Computed values

At the rVV10 level, orthorhombic CdSSeSn in Pmm2, #25 shows an E_form of -0.43 eV per atom.
According to PET-OMat-S (machine-learned potential), hexagonal GaHf4N2Tl in P-6m2, #187 has a frequency of the lowest Γ-point optical mode (negative values denote imaginary frequencies) of 47.97 cm⁻¹.